Computed values

DFT-PBE gives Sn incorporated on the Ga sublattice (site 1 of 2) in AlGa$_2$P$_3$ (P3m1, No. 156) (sublattice concentration 1/8) (remark: doubtful: it includes the strain energy of another functional's geometry) a ΔE$_{sub}$ of 1.7 eV.
optB88-vdW gives a (001)-oriented surface of yttrium oxide (Y$_2$O$_3$) (P$\bar{4}$2$_1$c, No. 114) (8.8 Å thick film) an ionisation energy of 4.1 eV.
PBE+D3 gives the (100) surface of Mg2SnO4 (Pbam) (5.2 Å film) an electron affinity χ of 4.6 eV.
PET-OMat-S (machine-learned potential) gives a neutral In antisite on the As site (site 3 of 4) in As$_2$GaIn$_2$Sb (P3m1, No. 156) (supercell size: 48 atoms, reference: pure elements) a defect formation enthalpy ΔH$_f$ of 1.2 eV.